First-principles data

Calculations on Pt2ZnAu (No. 15) with r2SCAN meta-GGA yield an average distance d_avg from Zn to the 12 nearest atoms of 2.785 Å and an average distance d_avg from Au to the 12 nearest atoms of 2.810 Å.
With r2SCAN meta-GGA, we obtain for MgLu3Rh3ZnCu (No. 6) an average distance d_avg from Zn to the 12 nearest atoms of 2.930 Å and an average distance d_avg from Cu to the 12 nearest atoms of 2.919 Å.